interstitially incorporated Ge close to where the HfO2/SiO2 stack meets a strained Si0.75Ge0.25(001) layer pseudomorphic to Si, 1.4 Å into the amorphous SiO2 from interface 4, the lower (001) face of Si0.75Ge0.25 against SiO2, bonded to 3 O at charge +2, bonded to 1 H + 1 O + 2 Si at charge 0 | TASK (remark: one site in one model; one charge is only metastable; the defect moves or rebonds away from this site; not converged with the cell's size; its depth differs with its charge; the same calculation in HSE06 missed its lab check) | ε(+1/0) − E_VBM, Si0.75Ge0.25 -2.37 eV